Computed values

PbSiGe2 (Amm2, #38) (-0.8% uniaxial strain along [100]) was studied in WC, where its N(E) within ~0.2 eV of EF equals 0.089 states/eV per atom.

CdPb4Te5 (I4/mmm, #139) was studied in TM, where its median of the energy distribution of optical transitions equals 2.110 eV.